Computed values

1. KAuCdSe2 in P-1, neutral Se vacancy, 30-atom cell, from the pure elements: GGA-PBEsol formation energy 1.78 eV
2. Co1 F5 Mg1 in No. 15, neutral fluorine vacancy (site 3 of 3), 28-atom supercell, referenced to the pure elements: r2SCAN+rVV10 (remark: not the ground state) formation energy 2.99 eV